Simulation summary

We ran DFT-r2SCAN on Y3GaN2 (P63/mmc) and found that its modulus of rigidity (G) is 75 GPa and its Young's modulus (Y) is 183 GPa.
When Li5Sc4NbRh4HgSn5 (I-4) is calculated with DFT-r2SCAN, the net magnetic moment μ is 0.00 μB per atom.
We ran Meep, on r²SCAN+U with the gap of HSE06 on beta′-MoO3 (P21/c) and found that its polarization extinction ratio (PER) of the wire grid at 248 nm is 44.1 dB and its wire-grid transmittance T at λ = 248 nm is 38 %.
When the (010) face of orpiment (As2S3) is calculated with r²SCAN+rVV10, the γ_surf is 0.17 J/m².